{"compound": "CsPSSe2", "space_group": "No. 71", "system": "under uniaxial strain of -1.6% in the [100] direction", "method": "HSE", "lowest ω_opt(Γ) (< 0 if imaginary) [1/cm]": 28.92}
{"compound": "Sr2Ca4TeS5", "space_group": "No. 5", "method": "DD-RSH-CAM+SOC", "calculated band gap [eV]": 3.54}